DFT results

When a Si atom (in Cl2H3N2Si; bonded to N and 2 Cl, and to N of the surface) of the adsorbed product of the step N-SiCl3* + N2H4 → N-SiCl2(NHNH2)* + HCl (earlier: SiCl4 binds at N-H and loses Cl as HCl) on β-Si3N4(0001) termination carrying 6.0 NH2 + 6.0 NH per nm² (adsorbed at an areal density of 0.67/nm²) is calculated with HSE06 ΔSCF on r2SCAN+rVV10 geometries (remark: its lab check passed, but had no case like this; the product may have lower forms), the core-level Si 2p3/2 binding energy (from the vacuum level of the adsorbate-free surface, calibrated to one measured line) is 106.79 eV and the core-level Si 2p3/2 binding-energy shift (relative to the substrate's own line) is 2.11 eV.